At the harmonic transition-state theory on optB88-vdW//rev-vdW-DF2 level, scission of surface-bound Al(CH$_3$)$_2$Cl into surface-bound Al(CH$_3$)Cl and CH$_3$ on the Al/Ni termination of NiAl(110) (remark: the same calculation in rev-vdW-DF2 missed its lab check on barriers) shows a log10 k$_{fwd}$ (s⁻¹) at 200 °C of 9.5, a log10 k$_{fwd}$ (s⁻¹) at 300 °C of 10.0, a log10 k$_{fwd}$ (s⁻¹) at 400 °C of 10.4, a log10 of the backward rate constant in site⁻¹ s⁻¹ at 300 °C and unit coverages of 11.8 and a log10 of the probability of reaction per surface impingement from the gas at 300 °C of 0.0.

At the harmonic transition-state theory on rev-vdW-DF2 level, CCHC* dissociation into CHC* and C* on Co(0001) (remark: this method missed its lab check on barriers; the barrier may be too low, as DFT didn't follow the whole path) shows a log10 k$_{fwd}$ (s⁻¹) at 200 °C of 2.3, a log10 k$_{fwd}$ (s⁻¹) at 300 °C of 4.3, a log10 k$_{fwd}$ (s⁻¹) at 400 °C of 5.7 and a log10 of the backward rate constant in site⁻¹ s⁻¹ at 300 °C and unit coverages of 4.5.

At the harmonic transition-state theory on r2SCAN+rVV10//rev-vdW-DF2 level, decomposition of adsorbed HCOOH to adsorbed HCO and adsorbed OH on the Mo(110) surface (remark: the same calculation in rev-vdW-DF2 missed its lab check on barriers) shows a log10 k$_{fwd}$ (s⁻¹) at 200 °C of 10.7, a log10 k$_{fwd}$ (s⁻¹) at 300 °C of 11.2, a log10 k$_{fwd}$ (s⁻¹) at 400 °C of 11.5, a log10 of the backward rate constant in site⁻¹ s⁻¹ at 300 °C and unit coverages of -4.0 and a log10 of the probability of reaction per surface impingement from the gas at 300 °C of 0.0.

At the harmonic transition-state theory on rev-vdW-DF2 level, the reaction Al(dmap)* → Al* + dmap* on Al-terminated θ-CuAl2(001) (dmap: 1-dimethylamino-2-propoxide) (remark: this method missed its lab check on barriers; DFT didn't follow the whole path) shows a log10 k$_{fwd}$ (s⁻¹) at 200 °C of 1.6, a log10 k$_{fwd}$ (s⁻¹) at 300 °C of 3.5, a log10 k$_{fwd}$ (s⁻¹) at 400 °C of 4.8 and a log10 of the backward rate constant in site⁻¹ s⁻¹ at 300 °C and unit coverages of 1.7.

According to harmonic transition-state theory on r2SCAN+rVV10//rev-vdW-DF2, the reaction TaCp(CO)4* → Ta(cyclo[CCHCHCHCH])(CO)4* + H* on Si-terminated TaSi2(10-12) (remark: the same calculation in rev-vdW-DF2 missed its lab check on barriers; the surface itself rearranges) has a log10 k$_{fwd}$ (s⁻¹) at 200 °C of 3.6, a log10 k$_{fwd}$ (s⁻¹) at 300 °C of 5.3, a log10 k$_{fwd}$ (s⁻¹) at 400 °C of 6.5, a log10 of the backward rate constant in site⁻¹ s⁻¹ at 300 °C and unit coverages of 0.2 and a log10 of the probability of reaction per surface impingement from the gas at 300 °C of -2.6.

At the harmonic transition-state theory on optB88-vdW//rev-vdW-DF2 level, the reaction Ru(cymene)(tmm)* → Ru(tmm)* + cymene* on Ru(0001) (cymene: p-cymene, tmm: trimethylenemethane) (remark: the same calculation in rev-vdW-DF2 missed its lab check on barriers; DFT didn't follow the whole path; the saddle is mainly another motion than the bond's breaking) shows a log10 k$_{fwd}$ (s⁻¹) at 200 °C of 4.0, a log10 k$_{fwd}$ (s⁻¹) at 300 °C of 5.6, a log10 k$_{fwd}$ (s⁻¹) at 400 °C of 6.6, a log10 of the backward rate constant in site⁻¹ s⁻¹ at 300 °C and unit coverages of -18.5 and a log10 of the probability of reaction per surface impingement from the gas at 300 °C of 0.0.

At the harmonic transition-state theory on optB88-vdW//rev-vdW-DF2 level, cyclo[CH(O)CHCHCHCHCH](ads) + O(ads) → cyclo[CCHCH(O)CHCHCH](ads) + OH(ads) on Ir(111) (remark: the same calculation in rev-vdW-DF2 missed its lab check on barriers) shows a log₁₀(k$_1$/s⁻¹), forward step, per site with θ = 1 for each adsorbed reactant, T = 200 °C of -4.2, a log₁₀(k$_1$/s⁻¹), forward step, per site with θ = 1 for each adsorbed reactant, T = 300 °C of -1.1, a log₁₀(k$_1$/s⁻¹), forward step, per site with θ = 1 for each adsorbed reactant, T = 400 °C of 1.0 and a log10 of the backward rate constant in site⁻¹ s⁻¹ at 300 °C and unit coverages of 5.5.

According to harmonic transition-state theory on optB88-vdW//rev-vdW-DF2, surface decomposition of SiHCl$_2$* to SiCl$_2$* + H* on the Si termination of NiSi$_2$(111) (remark: the same calculation in rev-vdW-DF2 missed its lab check on barriers) has a log10 k$_{fwd}$ (s⁻¹) at 200 °C of 3.0, a log10 k$_{fwd}$ (s⁻¹) at 300 °C of 4.7, a log10 k$_{fwd}$ (s⁻¹) at 400 °C of 5.9 and a log10 of the backward rate constant in site⁻¹ s⁻¹ at 300 °C and unit coverages of 6.3.

At the harmonic transition-state theory on r2SCAN+rVV10//rev-vdW-DF2 level, the reaction CH3CH* → CH3C* + H* on Si-terminated PtSi(011) (axes b < a < c) (remark: the same calculation in rev-vdW-DF2 missed its lab check on barriers) shows a log10 k$_{fwd}$ (s⁻¹) at 200 °C of -2.8, a log10 k$_{fwd}$ (s⁻¹) at 300 °C of 0.0 and a log10 k$_{fwd}$ (s⁻¹) at 400 °C of 2.0.

According to harmonic transition-state theory on RPBE//rev-vdW-DF2, the reaction SiFN(CH3)2* → N(CH3)2* + SiF* on Si-terminated tetragonal MoSi2(112) (remark: the surface itself rearranges) has a log10 k$_{fwd}$ (s⁻¹) at 200 °C of 13.0, a log10 k$_{fwd}$ (s⁻¹) at 300 °C of 13.1, a log10 k$_{fwd}$ (s⁻¹) at 400 °C of 13.1 and a log10 of the backward rate constant in site⁻¹ s⁻¹ at 300 °C and unit coverages of 9.8.

According to harmonic transition-state theory on r2SCAN+rVV10//rev-vdW-DF2, hydrogen abstraction from Ti(CH$_3$CH(CH$_2$)CH$_3$)I3* by the Al-terminated Al$_3$Ti(110) surface to form Ti(CH$_3$C(CH$_2$)CH$_3$)I3* and H* (remark: the same calculation in rev-vdW-DF2 missed its lab check on barriers; may include the slab's own magnetism; further bonds break past the saddle) has a log10 k$_{fwd}$ (s⁻¹) at 200 °C of 2.6, a log10 k$_{fwd}$ (s⁻¹) at 300 °C of 4.5, a log10 k$_{fwd}$ (s⁻¹) at 400 °C of 5.8 and a log10 of the backward rate constant in site⁻¹ s⁻¹ at 300 °C and unit coverages of 8.3.

At the harmonic transition-state theory on rev-vdW-DF2 level, Al–Me-amd bond scission in Al(Me-amd)I2* to AlI$_2$* + Me-amd* on the Al/Co-terminated CoAl(110) slab (Me-amd: N,N'-dimethylacetamidinate) (remark: this method missed its lab check on barriers; an adsorbate has partly split; close to its periodic image, so may depend on the cell's size; only an estimate, as no saddle converged; further bonds break past the saddle) shows a log10 k$_{fwd}$ (s⁻¹) at 200 °C of -16.7, a log10 k$_{fwd}$ (s⁻¹) at 300 °C of -11.9 and a log10 k$_{fwd}$ (s⁻¹) at 400 °C of -8.6.